Computed values

When a Ge substitutional on Al complexed with a Li substitutional on Al in wurtzite aluminium nitride (charge +1, spin 1, about C1 symmetry, nucleus: Al with 4 N at 1.87 to 1.89 Å, 1.89 Å from the atom with the most spin, mean of 2 alike) is calculated with DD-PBE0 on HSE06 geometries (remark: the ground state is unsure; the isotropic part lacks core polarization), the ²⁷Al isotropic hyperfine coupling constant is -13.3 MHz and the ²⁷Al anisotropic hyperfine constant b (A∥ = a + 2b) is 0.61 MHz.
We ran r2SCAN on HSE06 geometries on a C substitutional on Al complexed with a La substitutional on Al in α-aluminum(III) oxide (charge -2, spin 1/2, about C1 symmetry, nucleus: Al with 3 O at 1.80 to 1.88 Å and 1 C at 2.11 Å, 2.11 Å from the atom with the most spin) (remark: the isotropic part lacks core polarization) and found that its ²⁷Al isotropic hyperfine coupling constant is 22.7 MHz and its ²⁷Al anisotropic hyperfine constant b (A∥ = a + 2b) is 3.46 MHz.